Ba4AgHgGeSb (0001) (R3m, #160) by r2SCAN (remark: may be polar) → surface energy γ 0.47 J/m²
MnZrF6·5H2O (C2, #5) by r2SCAN+U+rVV10 → ρ 2.74 g/cm³, energy above the convex hull of competing phases 0 meV/atom
Hg2SiSe4 (Pc) by r2SCAN → r2SCAN electron-phonon coupling constant λ at a doping of 0.1 holes per atom 0.73, ω_log (r2SCAN, 0.1 holes/atom) 6.8 meV, r2SCAN-based critical temperature for superconductivity in anisotropic theory under p-type doping of 0.1 holes per atom 2.7 K, r2SCAN superconducting transition temperature at a doping of 0.1 holes per atom 2.6 K
Na2GeS3 (Aea2, #41) by r2SCAN → magnetization M 0.00 μB/atom
Ga4GeTe4 (I-4, #82) by r2SCANh → magnetization M 0.00 μB/atom
Mg4GeTe5 (R-3m, #166) by HSE06 → theoretical minimum direct energy gap 1.84 eV, bandgap calculated with spin–orbit coupling (SOC) 1.05 eV
calcium peroxide (I4/mmm, #139) by r2SCAN → ΔH_f -2.08 eV per atom; vs expt.: formation enthalpy = -661 kJ/mol (298 K)
ZrMo2O8 (C2/m) by an optimally tuned hybrid (PBE-based) → tuned fraction of short-range exact exchange 21.8 %, ⟨r²⟩ − ⟨r⟩² of the Wannier function used for tuning 1.10 Å²
barium gallate (Pna21, #33) by r2SCANh → theoretical minimum direct energy gap 4.62 eV, ρ 5.26 g/cm³, energy above the convex hull of competing phases 6 meV/atom
Cu2CdGeTe2S2 (C2) by HSE06 → theoretical bandgap energy 1.05 eV
NaTi2BrCl8 (P21/m, #11) by r2SCAN+U+rVV10 → bulk modulus K 17 GPa
BaSnGeSbAs (P42, #77), temperature: 300, bands: hse06, doping: 19 by r2SCAN's bands fitted to HSE06's (with spin-orbit coupling) → signed HSE06+SOC energy gap of the underlying bands (negative = overlap) 0.44 eV
intermetallic Nb5VGa2 (P-4m2, #115) by r2SCAN (remark: the magnetic order is undecided) → largest atomic magnetic moment 1.54 μ_B, net magnetization 0.00 T, magnitude of the spin polarisation of the Fermi-level density of states 0.00 %, magnetic energy difference ΔE = E_other − E_FM (lowest-energy other order) -5 meV per magnetic atom
AgGaTe2 (I-42d), temperature: 300 by Boltzmann equation in PBEsol → directionally averaged lattice thermal conductivity κ_l at 300 K from the phonon BTE with PBEsol force constants 2.45 W/(m K), smallest eigenvalue of κ_lat (PBEsol, phonon BTE, T = 300 K) 2.44 W/(m K), max/min anisotropy ratio of κ_lat at 300 K from Boltzmann transport calculations using the PBEsol functional 1.02, PBEsol-BTE average phonon linewidth normalized by frequency at 300 K 2.62 %, coherence fraction κ_C/κ_L at 300 K (PBEsol, BTE) 3.49 %; vs expt.: thermal conductivity = 1 W/(m K) (chalcopyrite, 300 K)
rhenium osmium carbide (Re2OsC) (P-6m2, #187) by r2SCAN → ρ 19.61 g/cm³, cohesive energy 7.75 eV per atom, DOS at the Fermi level 0.38 per eV per atom
LaBe2B2O6F (Pmn21, #31) by r2SCAN → high-frequency dielectric constant ε_∞ (r2SCAN) 3.37
beryllium vanadium nitride (Be2VN3) (Cc, #9) by r2SCAN → ρ 3.52 g/cm³, cohesive energy 5.50 eV per atom
strontium titanium oxide (Sr2TiO3) (Immm, #71), double counting: following, bands: r2scan, kelvin: 600, wavelength: 633 by r2SCAN+DMFT at 600 K with no U on the anions, paramagnetic, from the conductivity under 0.5 eV → effective plasma frequency ω_p from the DMFT optical spectral weight below 0.5 eV 1.69 eV
intermetallic YZrPd6 (P63/mmc, #194) by r2SCAN → magnetization M 0.00 μB/atom
intermetallic Cs2PbSnBi2 (P212121, #19), temperature: 300 by Boltzmann equation in r2SCAN → average phonon linewidth-to-frequency ratio at 300 K from the Boltzmann transport equation with r2SCAN 8.50 %
Sc2GeO5 (C2/c, #15) by Boltzmann equation in r2SCAN → off-diagonal share of the lattice thermal conductivity at 300 K from r2SCAN Boltzmann transport 7.96 %, average phonon linewidth-to-frequency ratio at 300 K from the Boltzmann transport equation with r2SCAN 1.25 %
thorium tin sulfide (ThSnS) (P4/nmm, #129), (101) slab by r2SCAN+rVV10 → surface energy γ 1.07 J/m²
CrMnSi4 (Cmmm), double counting: fixed, bands: r2scan, kelvin: 600 by r2SCAN+DMFT at 600 K with a fixed double counting (remark: with mostly assumed scattering) → κ_e(600 K) from paramagnetic DMFT 11.3 W/(m K)
K2Cu3S2Br (R-3m) by r2SCAN+rVV10 → ΔH_f -0.91 eV per atom